Simulation summary

Compound; Symmetry; System; Theory; Work function Φ [eV]
Cu₄S₃; P6₃/m; (0001) surface; r²SCAN; 5.34
CuMg₂; Fddd; (131) surface; r²SCAN; 3.88
ZnPdRuTe; P4̄m2; (001) surface; r²SCAN; 4.46
Ga₇Zn₃Co₄; P6₃/mmc; (101̄0) surface; r2SCAN+rVV10; 4.50